First-principles data

Crystal	Space group	Functional	Crystallographic density D<sub>x</sub> [g/cm^3]	observed
ZnMoO<sub>4</sub>	C2/m, #12	r2SCAN meta-GGA	4.66	ZnMoO4 (P-1): density = 4.34 g/cm³
C<sub>5</sub>H<sub>4</sub>BaN<sub>2</sub>O<sub>5</sub>	P-1, #2	r²SCAN+rVV10	2.85	-
CeScSb	I4/mmm, #139	r²SCAN+rVV10	6.09	-
TiAsO<sub>4</sub>	Cm, #8	r²SCAN+U	3.96	-